DFT results

Calculations on the (011) Sr7Mn4O12 surface in No. 14 (half a layer of O termination above O) with r2SCAN+U yield an E_CBM − ESS (lowest unoccupied surface state) of 0.62 eV and a directionally averaged tensile surface stress of 0.1 N/m.